{"compound": "ε-indium monoselenide", "space_group": "P-6m2, no. 187", "system": "substitutional Ru on the Se site (site 1 of 2), substituted fraction x = 1/16", "method": "r2SCAN+rVV10", "remark": "doubtful: the run may have ended in a false, metastable or unconverged electronic or spin state", "substitution energy E_sub [eV]": 4.5}
{"compound": "BeCdSe2", "space_group": "Pna2_1, no. 33", "system": "substitutional Sb on the Se site (site 1 of 2), substituted fraction x = 1/16", "method": "r²SCAN", "substitution energy E_sub [eV]": 2.9}
{"compound": "Ag3In", "space_group": "C2/m, no. 12", "system": "substitutional Zn on the In site, substituted fraction x = 1/8", "method": "HSE06", "substitution energy E_sub [eV]": 0.2}
{"compound": "In2NP", "space_group": "Cm, no. 8", "system": "substitutional O on the P site (site 3 of 3), substituted fraction x = 1/9", "method": "GGA-PBEsol", "substitution energy E_sub [eV]": -2.1}
{"compound": "lutetium pyrosilicate (Lu2Si2O7)", "space_group": "C2/m, no. 12", "system": "substitutional Ni on the Si site, substituted fraction x = 1/6", "method": "GGA-PBEsol", "substitution energy E_sub [eV]": 9.0}
{"compound": "HfZr3S6Se2", "space_group": "P2/m, no. 10", "system": "substitutional Lu on the Zr site (site 3 of 3), substituted fraction x = 1/6", "method": "r2SCAN+D3(BJ)-ATM", "substitution energy E_sub [eV]": 0.3}
{"compound": "WPt6Cu", "space_group": "P4/mmm, no. 123", "system": "substitutional Pd on the Pt site (next to 4 Cu and 8 Pt), substituted fraction x = 1/24", "method": "vdW-DF3-opt2", "remark": "doubtful: it includes the strain energy of another functional's geometry", "substitution energy E_sub [eV]": 0.0}
{"compound": "CdI2-type zirconium ditelluride", "system": "substitutional Mo on the Zr site, substituted fraction x = 1/9", "method": "rVV10", "remark": "doubtful", "substitution energy E_sub [eV]": 2.8}
{"compound": "Ru3IrNiAl5", "space_group": "P4mm, no. 99", "system": "substitutional Cu on the Ni site, substituted fraction x = 1/4", "method": "r2SCAN-L", "remark": "doubtful: it includes the strain energy of another functional's geometry", "substitution energy E_sub [eV]": 0.6}
{"compound": "BaGa3Al4", "space_group": "P4/mmm, no. 123", "system": "substitutional La on the Ba site, substituted fraction x = 1/4", "method": "optB88-vdW", "remark": "doubtful: it includes the strain energy of another functional's geometry", "substitution energy E_sub [eV]": 0.3}
{"compound": "Y2Pd6B", "space_group": "Fm-3m, no. 225", "system": "substitutional Co on the Pd site, substituted fraction x = 1/24", "method": "GGA-PBEsol", "substitution energy E_sub [eV]": 0.9}
{"compound": "La3GaO6", "space_group": "Cmc2_1, no. 36", "system": "substitutional S on the O site (site 1 of 4), substituted fraction x = 1/24", "method": "MACE-MPA-0 (machine-learned potential)", "substitution energy E_sub [eV]": 2.9}
{"compound": "Cu3Au-type Pt3Sn", "system": "substitutional Ca on the Sn site, substituted fraction x = 1/8", "method": "r2SCAN+SOC", "substitution energy E_sub [eV]": -1.2}
{"compound": "SrZn3Sb3", "space_group": "R-3, no. 148", "system": "substitutional Ga on the Sb site, substituted fraction x = 1/12", "method": "HSE06", "remark": "doubtful: it includes the strain energy of another functional's geometry", "substitution energy E_sub [eV]": 0.6}
{"compound": "nickel fluoride (NiF2)", "space_group": "Cmmm, no. 65", "system": "substitutional Cu on the Ni site, substituted fraction x = 1/8", "method": "r²SCAN", "substitution energy E_sub [eV]": 1.4}
{"compound": "BaCuZnAl", "space_group": "R3m", "system": "Cd substituting for Al, 1 in 8", "method": "HSE06", "substitution energy E_sub [eV]": 0.3}
{"compound": "calcium orthostannate (Ca2SnO4)", "space_group": "Pbam, no. 55", "system": "substitutional Sc on the Sn site, substituted fraction x = 1/4", "method": "r²SCAN", "substitution energy E_sub [eV]": -2.4}
{"compound": "TlBr", "space_group": "P63/mmc", "system": "Pb substituting for Tl, 1 in 18", "method": "r2SCAN+rVV10", "remark": "doubtful", "substitution energy E_sub [eV]": 1.1}
{"compound": "Ga3AlN3P", "space_group": "Pm, no. 6", "system": "substitutional Si on the N site (site 1 of 3), substituted fraction x = 1/12", "method": "r2SCAN+D3(BJ)", "substitution energy E_sub [eV]": 4.3}
{"compound": "Co2Al5", "space_group": "P63/mmc", "system": "As substituting for Co (12-fold site), 1 in 8", "method": "LDA", "remark": "doubtful: it includes the strain energy of another functional's geometry", "substitution energy E_sub [eV]": 3.1}
{"compound": "Ga4As3Bi", "space_group": "C2", "system": "In substituting for Ga (next to 2 As and 2 Bi), 1 in 24", "method": "PET-OMat-S (machine-learned potential)", "substitution energy E_sub [eV]": 0.4}
{"compound": "Hf3S3Se2Te", "space_group": "P3m1, no. 156", "system": "substitutional Sb on the Te site, substituted fraction x = 1/4", "method": "rVV10", "substitution energy E_sub [eV]": 1.2}
{"compound": "MgCd4HgTe6", "space_group": "Cm, no. 8", "system": "substitutional Cl on the Te site (site 1 of 6), substituted fraction x = 1/18", "method": "GGA-PBEsol", "substitution energy E_sub [eV]": 0.2}
{"compound": "Ti3Nb3Ge4", "space_group": "C2", "system": "Al substituting for Ge (site 1 of 3), 1 in 12", "method": "r2SCAN+SOC", "remark": "doubtful: it includes the strain energy of another functional's geometry", "substitution energy E_sub [eV]": 0.7}
{"compound": "Au7In6Sn2", "space_group": "R3, no. 146", "system": "substitutional Ga on the In site (11-fold site), substituted fraction x = 1/12", "method": "GGA-PBEsol", "substitution energy E_sub [eV]": -0.1}
{"compound": "Ti2Nb4N3", "space_group": "Cm, no. 8", "system": "substitutional W on the Nb site (site 3 of 3), substituted fraction x = 1/12", "method": "HSE06", "substitution energy E_sub [eV]": 1.1}
{"compound": "Hf4AuGeN2", "space_group": "P-6m2, no. 187", "system": "substitutional As on the Au site, substituted fraction x = 1/4", "method": "r²SCAN", "substitution energy E_sub [eV]": -0.2}
{"compound": "SiGe", "space_group": "P-4m2, no. 115", "system": "substitutional C on the Ge site (next to 2 Ge and 2 Si), substituted fraction x = 1/32", "method": "HSE06", "substitution energy E_sub [eV]": 1.8}
{"compound": "NaCdVO4", "space_group": "Cmcm, no. 63", "system": "substitutional P on the O site (2-fold site), substituted fraction x = 1/16", "method": "GGA-PBEsol", "substitution energy E_sub [eV]": 5.2}
{"compound": "stannite Cu2ZnSiTe4", "system": "substitutional Sb on the Te site, substituted fraction x = 1/16", "method": "AM05", "remark": "doubtful: it includes the strain energy of another functional's geometry", "substitution energy E_sub [eV]": 0.7}
{"compound": "Y3Pd2Ga", "space_group": "P4/mmm", "system": "Zr substituting for Y (8-fold site), 1 in 12", "method": "r²SCAN", "substitution energy E_sub [eV]": 0.8}
{"compound": "Hf2Zr7", "space_group": "P-62m, no. 189", "system": "substitutional Ti on the Zr site (11-fold site), substituted fraction x = 1/21", "method": "GGA-PBEsol", "substitution energy E_sub [eV]": 0.1}